| Crystal | Symmetry | Case | Theory | Remark | Classical h⁺ capture barrier (CCD curve crossing, q_initial = +2) [eV] | Marcus barrier for hole capture in charge state +2 [eV] |
|---|---|---|---|---|---|---|
| monoclinic HfO2 | P21/c | Te-on-O substitution, O site with Hf coordination number 3 and average bond distance 2.08 Å, supercell moment 1 μB for charge +3, 0 μB for charge +2, metastable atomic arrangement for charge +3 | DFT-r2SCAN | it has rearranged away from the named sites; one charge is never the lowest (negative U); the host also self-traps holes; such barriers missed their lab check, and real ones can be far lower | 0.03 | 0.02 |